| Compound | Space group | Theory | Result |
|---|---|---|---|
| BiLi₂ | Cmcm | r2SCAN+rVV10 | optical reflectivity at a wavelength of 633 nm 49 % |
| 1T-zirconium ditelluride | P3̄m1 | r2SCAN+D4 | optical reflectivity at a wavelength of 633 nm 49 %; solar absorptance αs (flat surface) 58 % |